{"compound": "L10 NiFe", "space_group": "P4/mmm", "system": "+1% uniaxial strain along [100]", "method": "LDA", "DOS near E_F (about ±0.2 eV) [states/eV per atom]": 0.728, "average band velocity magnitude at E_F [10⁵ m/s]": 4.030, "spin polarization near the Fermi level [%]": -8.27, "largest single-site spin moment (m_max) [Bohr magnetons]": 2.361, "E(ε) − E(0) [meV/atom]": 0.970, "σ_uniaxial (tensile > 0) [GPa]": 3.223, "expt.": "unstrained Fe0.5Ni0.5 (alloy, Fm-3m): ordered moment 2.54 μB (single crystal, for Fe, 300 K, disordered, neutron scattering)"}